First-principles data

DFT (r2SCAN) predicts that trigonal ZrHfN (No. 156) has a heat of formation of -1.36 eV per atom. DFT (PBEsol) gives rhombohedral Au3Pd4 (No. 166) a heat of formation of -0.01 eV per atom. rev-vdW-DF2 gives rhombohedral SnBi2Te4 (No. 166) a heat of formation of -0.25 eV per atom. Experimentally, it has a formation enthalpy of -170.5 kJ/mol, or -0.2524 eV/atom (298 K, EMF). r²SCAN+U predicts that triclinic Ta2Cu2O7 (No. 2) has a heat of formation of -2.24 eV per atom. DFT (r2SCAN) gives hexagonal ZnIr3 (No. 194) a heat of formation of 0.07 eV per atom. DFT (r2SCAN) gives NiAuSn2 (P-3m1) a heat of formation of -0.20 eV per atom. DFT (r2SCAN) predicts that monoclinic In2Cu2TeS3 (No. 5) has a heat of formation of -0.55 eV per atom. DFT (r2SCAN) gives Mg4TiN4 (Cmcm) a heat of formation of -1.08 eV per atom. r²SCAN+rVV10 predicts that trigonal MoTeS (No. 164) has a heat of formation of -0.57 eV per atom. r²SCAN+rVV10 gives GaAsF6 (R-3) a heat of formation of -2.21 eV per atom. DFT (r2SCAN) gives rhombohedral Al4AuCeGe2 (No. 166) a heat of formation of -0.52 eV per atom. r²SCAN+rVV10 gives monoclinic HgCu3I3 (No. 12) a heat of formation of -0.08 eV per atom. hybrid DFT (HSE06) predicts that orthorhombic Cu2Tb7Te2 (No. 44) has a heat of formation of -0.66 eV per atom. r²SCANh gives K4NaNb5O15 (Pm) a heat of formation of -2.77 eV per atom. r²SCAN+U predicts that hexagonal VCs3F8 (No. 186) has a heat of formation of -2.93 eV per atom. DFT (r2SCAN) gives rhombohedral Ir3Tm2Ho2 (No. 166) a heat of formation of -1.00 eV per atom. DFT (r2SCAN) gives rhombohedral PtZnF6 (No. 148) a heat of formation of -1.96 eV per atom. DFT (r2SCAN) predicts that tetragonal Ni4ErAs2 (No. 136) has a heat of formation of -0.66 eV per atom. r²SCAN+rVV10 predicts that platinum (Pt) has a heat of formation of 0.00 eV per atom. r²SCAN+U predicts that monoclinic V2MnBaO8 (No. 15) has a heat of formation of -2.50 eV per atom. r²SCAN+rVV10 gives triclinic C12H5N18 (No. 2) a heat of formation of 0.04 eV per atom. DFT (r2SCAN) gives rhombohedral Nb2TaC2 (No. 166) a heat of formation of -0.65 eV per atom. r²SCAN+rVV10 predicts that monoclinic Al2CuAgTe2Se2 (No. 5) has a heat of formation of -0.53 eV per atom. DFT (r2SCAN) predicts that orthorhombic Al6Fe5 (No. 71) has a heat of formation of -0.20 eV per atom. DFT (r2SCAN) predicts that orthorhombic Hg3La2 (No. 63) has a heat of formation of -0.56 eV per atom. hybrid DFT (HSE06) predicts that matlockite-type barium hydride chloride has a heat of formation of -1.74 eV per atom. r²SCAN+U gives Ag2ZnMnO4 (P2/m) a heat of formation of -1.24 eV per atom. r²SCAN+rVV10 predicts that monoclinic Ag2TeS3 (No. 9) has a heat of formation of -0.09 eV per atom. HSEsol predicts that tetragonal thallium monoselenide has a heat of formation of -0.33 eV per atom. As measured, TlSe (I4/mcm) has a formation enthalpy of -61.3 kJ/mol (298 K). hybrid DFT (HSE06) gives SrTi2Nb2O6 (P4/mmm) a heat of formation of -2.72 eV per atom. DFT (r2SCAN) predicts that K4IrO4 (C2/m) has a heat of formation of -1.40 eV per atom. DFT (r2SCAN) gives orthorhombic In4SrLi (No. 71) a heat of formation of -0.43 eV per atom.